First-principles data

Crystal & Space group & System & Functional & Remark & Result \\
\hline
CdRhF6 & R-3 & neutral F vacancy, 32-atom cell, from the pure elements & SevenNet-0 (machine-learned potential) & - & ΔE$_f$ 2.38 eV \\
ordered InP$_{0.75}$Sb$_{0.25}$ & Pmm2 & neutral vacancy on the phosphorus sublattice (V$_\text{P}$) (site 2 of 2), 32-atom cell, μ$_i$ = μ$_i$(pure element) & HSE06 & doubtful: it includes the strain energy of another functional's geometry & ΔE$_f$ 2.89 eV \\
Ir$_3$Mg$_2$Sb & P$\bar{3}$m1 & - & SevenNet-0 (machine-learned potential) & without LO-TO splitting & highest-frequency Γ mode without LO–TO splitting 319 cm-1 \\
Ir3Cu & P4/mmm & Rh substituting for Ir (next to 12 Ir), 4.17% Rh & r²SCAN & - & DOS within ~0.4 eV of E$_F$ 0.792 states/eV per atom \\
Zr$_2$Hf$_2$Se$_4$Te$_3$S & Cm & - & rev-vdW-DF2 & - & DOS within ~0.4 eV of E$_F$ 0.223 states/eV per atom \\
CuNiCo$_4$ & R3 & rhodium-for-cobalt substitution (Rh$_\text{Co}$) (next to 6 Co, 3 Cu and 3 Ni), substituted fraction x = 1/16 & r²SCAN & - & lattice constant a 4.309 Å; c-axis lattice parameter 12.30 Å; mean dopant–neighbour distance over the 12 closest atoms 2.530 Å; relative change in volume per atom 1.571 % \\
double perovskite ReLa$_2$LiO$_6$ & - & (010) surface, 8.5 Å thick film & HSE06 & - & net spin moment 0.20 μ_B/atom \\
Nb5In2 & C2/m & (100) surface, 9.9 Å film & vdW-DF3-opt2 & doubtful: it includes the strain energy of another functional's geometry & E$_{surf}$ 2.07 J/m² \\